DFT results

When interstitial H near the interface of Al2O3 on cation-terminated In0.5Ga0.5As(001) (0.4 Å into the amorphous Al2O3 from interface 1, the upper cation-terminated (001) face of In0.5Ga0.5As against Al2O3, bonded to 1 O at charge +1, bonded to 1 In at charge -1) is calculated with DFT-r2SCAN (remark: one site in one model; shallow levels aren't counted), the charge state stable throughout the band gap of In0.5Ga0.5As is 1 e.